Task: estimate the r²SCAN+rVV10 result for InSe/PbI₂ bilayer.
Answer: binding energy between the layers 9.51 meV Å⁻², vdW gap width 3.63 Å and interfacial dipole step ΔV 0.0534 eV

Task: estimate the r²SCAN+rVV10 result for Fm-3m Th(111) on P63/mmc Ru(0001).
Answer: work of interfacial separation 4.28 J m-2, minimum interfacial distance 2.56 Å and contact potential difference Φ(Th) − Φ(Ru) -1.53 eV

Q: What does r²SCAN+rVV10 with HSE06 band edges give for tetragonal SnO₂(100)/tetragonal AlInP₂(112) [zincblende (110)]?
A: The VBM of SnO₂ relative to AlInP₂ is -2.84 eV and the CBM of SnO₂ relative to AlInP₂ is -2.18 eV.

Q: What does r²SCAN+rVV10 give for WC-type MoP(10-10) on tetragonal Ca₄As₂O(001)?
A: The minimum interfacial distance is 2.72 Å and the interface dipole barrier is 2.08 eV.

Task: estimate the r²SCAN+rVV10 result for rock-salt LiF(100) on cubic Si(100), fit 3.
Answer: work of interfacial separation 0.315 J m-2, minimum interfacial distance 1.73 Å and interface dipole barrier -1.71 eV

Task: estimate the r²SCAN+rVV10 with HSE06 band edges result for orthorhombic LaGaO₃(100)/cubic Si(110), fit 2.
Answer: VBM of LaGaO₃ relative to Si -4.17 eV and CBM of LaGaO₃ relative to Si 0.218 eV

Q: What does r²SCAN+rVV10 with HSE06 band edges give for tetragonal AlInAs₂(112) [zincblende (110)]/orthorhombic Ag₂SiO₃(001)?
A: The VBM of AlInAs₂ relative to Ag₂SiO₃ is 0.915 eV and the CBM of AlInAs₂ relative to Ag₂SiO₃ is 0.294 eV.

Q: What does HSE06 with spin–orbit coupling give for the GaAs₀.₆₂₅P₀.₁₈₇₅Sb₀.₁₈₇₅/Ge heterojunction on a (110) Ge substrate?
A: The VBM of GaAs₀.₆₂₅P₀.₁₈₇₅Sb₀.₁₈₇₅ relative to Ge is -0.386 eV, the calculated bandgap of GaAs₀.₆₂₅P₀.₁₈₇₅Sb₀.₁₈₇₅ is 1.22 eV and the calculated bandgap of Ge is 0.716 eV.

Task: estimate the r²SCAN+rVV10 result for tetragonal CaO₂(001) on tetragonal ZrO₂(001).
Answer: work of interfacial separation 0.641 J m-2, minimum interfacial distance 2.18 Å and interface dipole barrier -1.21 eV

Q: What does r²SCAN+rVV10 give for delafossite PtCoO₂(0001) on cubic BaZrO₃(110), fit 2 (remark: this method failed a lab check: work of separation)?
A: The work of interfacial separation is 2.56 J m-2.

Q: What does r²SCAN+rVV10 with HSE06 band edges give for a cubic Ca(100)/tetragonal WO₃(001) Schottky contact (remark: this method failed a lab check: a barrier's change between two metals on one substrate)?
A: The φ_Bn is -0.920 eV and the φ_Bp is 2.58 eV.

Q: What does r²SCAN+rVV10 with HSE06 band edges give for orthorhombic ThS₂(001)/rhombohedral Ga₂O₃(0001)?
A: The VBM of ThS₂ relative to Ga₂O₃ is 2.87 eV and the CBM of ThS₂ relative to Ga₂O₃ is -0.112 eV.

Q: What does r²SCAN+rVV10 give for fcc Cu(111) on orthorhombic TaNi₃(010), fit 4?
A: The work of interfacial separation is 3.82 J m-2, the minimum interfacial distance is 2.25 Å and the contact potential difference Φ(Cu) − Φ(TaNi₃) is 0.128 eV.

Q: What does r²SCAN+rVV10 with HSE06 band edges give for Ni(111) on ZrSiO4(101) (zircon structure)?
A: The φ_Bn is 3.02 eV.

Q: What does r2SCAN give for the InGaAs₂(001)/NiGa interface?
A: The interfacial energy σ is 0.878 J m-2.

Q: What does r²SCAN+rVV10 give for Pmn21 Cu2ZnSiS4(010) on 6H SiC(10-10)?
A: The minimum interfacial distance is 1.85 Å and the interface dipole barrier is 0.125 eV.

Q: What does r²SCAN with HSE06 band edges give for Na on In2AsP(110) (remark: this method failed a lab check: a barrier's change between two contacts on one III–V crystal; this method failed a lab check: a barrier's change between two nitrides or other such compounds on Si or Ge)?
A: The φ_Bn is -0.265 eV and the φ_Bp is 1.02 eV.

Task: estimate the r²SCAN+rVV10 result for bilayer BiSe2 (remark: this method failed a lab check: work of separation).
Answer: interlayer separation energy 0.344 J m-2

Task: estimate the r²SCAN+rVV10 result for cubic ScSe(100) on olivine-type Ca₂GeO₄(100), fit 2.
Answer: minimum interfacial distance 2.10 Å and interface dipole barrier 2.45 eV

Q: What does r²SCAN+rVV10 give for tetragonal CdGeAs₂(110) on orthorhombic GeS(100)?
A: The work of interfacial separation is 0.315 J m-2, the minimum interfacial distance is 3.06 Å and the interface dipole barrier is 0.0176 eV.

Task: estimate the r²SCAN+rVV10 with HSE06 band edges result for tetragonal CuInSe₂(110)/cubic CdTe(110).
Answer: VBM of CuInSe₂ relative to CdTe 0.303 eV and CBM of CuInSe₂ relative to CdTe -0.247 eV

Task: estimate the r²SCAN+rVV10 with HSE06 band edges result for a face-centered cubic Ag(100)/trigonal CaZn₂P₂(0001) Schottky contact (remark: this method failed a lab check: a barrier's change between two metals on one substrate).
Answer: φ_Bn 0.836 eV and φ_Bp 0.661 eV

Q: What does r²SCAN with HSE06 band edges give for the ZnTe(001)/Tb interface (remark: this method failed a lab check: a barrier's change between two contacts on one III–V crystal; this method failed a lab check: a barrier's change between two nitrides or other such compounds on Si or Ge; 4f levels left out)?
A: The φ_Bn is 0.866 eV and the φ_Bp is 1.09 eV.

Task: estimate the r²SCAN+rVV10 with HSE06 band edges result for cubic RuS₂(100)/tetragonal BaTiO₃(100).
Answer: VBM of RuS₂ relative to BaTiO₃ 0.506 eV and CBM of RuS₂ relative to BaTiO₃ -1.03 eV